Computed values

rutile TiO2 with 2 Al_Ti and 2 H_i per 8-f.u. cell, lowest-energy configuration found, relaxed to zero stress, space group P1, parent rutile axes with a ≤ b by DFT (LDA) (remark: the same calculation in PBEsol on the r2SCAN+rVV10 structure missed its lab check) → high-frequency dielectric constant along a 5.72, ε_∞ along b 5.82, ε_∞ (E ∥ c) 6.77
perovskite polymorph of SrTiO3, (111) film at +3% biaxial strain, space group Cc, pseudocubic axes a ≤ b ≤ c by DFT (LDA) (remark: the same calculation in PBEsol on the r2SCAN+rVV10 structure missed its lab check) → high-frequency dielectric constant along a 5.91, ε_∞ along b 6.08, ε_∞ (E ∥ c) 6.05
rutile TiO2, (100) film at +0.5% biaxial strain, space group Pnnm, the ideal rutile cell's axes by PBEsol on r2SCAN+rVV10 geometries (remark: this method missed its lab check) → high-frequency dielectric constant along a 7.40, ε_∞ along b 7.49, ε_∞ (E ∥ c) 8.88
Ca/F co-substituted anatase TiO2 with 1 Ca on the Ti sublattice and 2 F on the O sublattice per 16 f.u., lowest-energy configuration found, relaxed to zero stress, space group P-4m2, parent anatase axes with a ≤ b by DFT (PBEsol) (remark: the same calculation in PBEsol on the r2SCAN+rVV10 structure missed its lab check) → high-frequency dielectric constant along a 6.17, ε_∞ along b 6.17, ε_∞ (E ∥ c) 5.84
SrTiO3 (perovskite, 4 f.u. cell, 1 Zr in place of Ti), stress-free, space group P1, pseudocubic axes a ≤ b ≤ c by DFT (LDA) (remark: the same calculation in PBEsol on the r2SCAN+rVV10 structure missed its lab check) → high-frequency dielectric constant along a 5.75, ε_∞ along b 5.74, ε_∞ (E ∥ c) 5.59
anatase-type TiO2 containing 2 interstitial H and 1 Ti-site Pb for every 8 formula units, lowest-energy configuration found, zero stress, space group P2, axes of the ideal anatase cell with a ≤ b by DFT (LDA) (remark: the same calculation in PBEsol on the r2SCAN+rVV10 structure missed its lab check) → high-frequency dielectric constant along a 6.35, ε_∞ along b 6.35, ε_∞ (E ∥ c) 6.01
Ge-doped rutile TiO2 (2 Ge replacing Ti in 8 formula units), single quasi-random configuration, unstressed, Imm2 (No. 44), undistorted rutile cell axes, a ≤ b by DFT (LDA) (remark: the same calculation in PBEsol on the r2SCAN+rVV10 structure missed its lab check) → high-frequency dielectric constant along a 6.62, ε_∞ along b 6.62, ε_∞ (E ∥ c) 7.69
anatase TiO2 supercell of 8 formula units with 4 Ti replaced by La and 2 O vacancies, lowest-energy configuration found, relaxed to zero stress, space group P21/c, parent anatase axes with a ≤ b by DFT (PBEsol) (remark: the same calculation in PBEsol on the r2SCAN+rVV10 structure missed its lab check; the anatase cell is probably only metastable; the anatase cell is partly reconstructed) → high-frequency dielectric constant along a 4.28, ε_∞ along b 4.12, ε_∞ (E ∥ c) 4.31